Calculated properties

Within r2SCAN+SOC, neutral antisite Ti on the Cu sublattice in TiRhPdCu [No. 47] (32-atom cell, from the pure elements) (remark: doubtful: it includes the strain energy of another functional's geometry) is found to have a defect formation energy of 0.26 eV.
Within r²SCAN, a neutral Mn monovacancy (next to 10 Mn and 2 Si) in Mn5Si [No. 189] (36-atom cell, Mn-rich) (remark: doubtful: the reference from which the result counts may be unsound) is found to have a defect formation energy of 1.81 eV.
Neutral antisite Tl on the Zr sublattice in TlCdZrF7 [No. 63] (40-atom cell, from the pure elements) was studied in r²SCAN, where its defect formation energy equals 12.34 eV.
Neutral antisite Sr on the Ba sublattice in Ba2SrAu6 [No. 162] (27-atom cell, from the pure elements) was studied in r²SCAN, where its defect formation energy equals 0.09 eV.
A neutral O interstitial in Ti8GaC4 [I4/m] (26-atom cell, from the pure elements) was studied in HSE06 (remark: doubtful: it includes the strain energy of another functional's geometry), where its defect formation energy equals -4.05 eV.
Neutral antisite Fe on the Al sublattice in FeAlF6 [No. 148] (32-atom cell, from the pure elements) was studied in PBEsol, where its defect formation energy equals 6.07 eV.
A neutral Pt vacancy (13-fold site) in Ba3Pt7B2 [C2/m] (36-atom cell, from the pure elements) was studied in MACE-MPA-0 (machine-learned potential), where its defect formation energy equals 1.67 eV.
Within r2SCAN+SOC, a neutral Sr vacancy in SrPd2Bi [R-3m] (32-atom cell, from the pure elements) (remark: doubtful: it includes the strain energy of another functional's geometry) is found to have a defect formation energy of 3.32 eV.